Simulation summary

Crystal, Space group, System, Theory, Remark, Result
saturated GaN(10-10) with one Ga–NH2 bond per topmost Ga and one N–H bond per topmost N, -, "band of the Hf-Cl stretch of Cl bonded to Hf (one mode per cell) at the reacting site after the step N-H* + HfCl4 → N-HfCl3* + HCl, A_cell = 1.0 nm²", rev-vdW-DF2, the product may have lower forms, bond length averaged over the stretching bonds 2.353 Å
reaction Ru(EtCp)(dmpd)* + O* → Ru(CH3C(CH)CHC(CH2)CH3)(EtCp)* + OH* on Ru(10-15) precovered with 5.9 O per nm², -, "1.69 nm² cell, dmpd: 2,4-dimethylpentadienyl", r2SCAN+rVV10//rev-vdW-DF2, "the same calculation in rev-vdW-DF2 missed its lab check on clean surfaces' barriers; the barrier may be far too high, as the path may not begin at the reactant's lowest pose; the layer rearranges into a higher form than its reference, and a lower one may exist; the search may have missed a lower arrangement of the layer; the clean surface's cell may differ in width; it binds differently on the clean surface", "ETS(covered) − ETS(clean), both relative to the gas phase 3.71 eV"
hydroxylated α-Al2O3(1-102) surface with 4.1 terminal and 4.1 bridging OH groups per nm², -, "Cl atom (bonded to Al of the surface; accepting 2 H bonds from O) of reacted SiCl4 (split into Cl3Si (on O) and Cl (on Al)), adsorption density 0.82 nm⁻²", HSE06 ΔSCF on r2SCAN+rVV10 geometries, not checked against measurements; other products may be lower, Cl 2p3/2 XPS chemical shift referenced to the Cl atom bonded to Si in the free SiCl4 molecule -2.82 eV
α-Ga2O3, R-3c, "P_Ga defect, charge state +2", r2SCAN + T-matrix, not checked against measurements; the defect's scattering is probably a little low; a charged defect's resonance can depend on the cell's size, "lowest-lying phonon scattering resonance frequency, phase-shift derived, sharp or broad 3.5 THz"
single Cr adatom at an A step (with a square microfacet) of Ag(111), -, -, GGA-PBEsol, the same calculation in r2SCAN+rVV10 missed its lab check on barriers, "Ed on the upper terrace (hop mechanism) 0.056 eV; edge-diffusion activation barrier at the lower step edge (hop mechanism) 0.313 eV; downhill hopping barrier across the step, from the upper edge 0.530 eV; Ehrlich–Schwoebel barrier for hopping (step-descent saddle energy minus terrace saddle energy) 0.503 eV; step-edge exchange barrier for downward transport, referenced to the adatom at the upper edge 0.332 eV; ΔEES for the exchange mechanism, ETS(descent) − ETS(terrace) 0.305 eV"
clean Mo(110) + 1.2 N/nm², -, "recoil ejection of Mo from the surface, kick along the outward normal to Mo, 10 Mo-Mo and 1 Mo-N bonds to the surface, 1.10 Å below the highest atom, 0.84 nm² cell at 0 K, one trajectory at 9.643 eV recoil", r2SCAN molecular dynamics, -, site-projected magnetic moment of the Mo (atomic spheres) at 109.72 fs 4.26 μ_B; site-projected magnetic moment of the Mo (atomic spheres) at 137.79 fs 4.40 μ_B; site-projected magnetic moment of the Mo (atomic spheres) at 177.09 fs 4.50 μ_B; site-projected magnetic moment of the Mo (atomic spheres) at 233.23 fs 4.55 μ_B
Ir(C2H4)2(acac) adsorbed on Ir(211) precovered with 2.2 Si per nm², -, "1.82 nm² cell, acac: acetylacetonate", optB88-vdW//rev-vdW-DF2, the same calculation in rev-vdW-DF2 missed its lab check on clean surfaces; an adsorbed state may be short-lived, "adsorption energy, with more negative values meaning stronger binding -3.62 eV"
"SiH2I2(ads) → SiH2I(ads) + I(ads) on NbSi2(10-12) (Si termination, Br precoverage 6.5 nm⁻²)", -, lateral cell area: 1.53 nm², RPBE//rev-vdW-DF2, "the surface itself rearranges; the layer rearranges into a higher form than its reference, and a lower one may exist; the barrier may be too low, as DFT didn't follow the whole path", reverse barrier referenced to the products adsorbed separately 1.32 eV; TS energy vs. gas-phase reactant 2.82 eV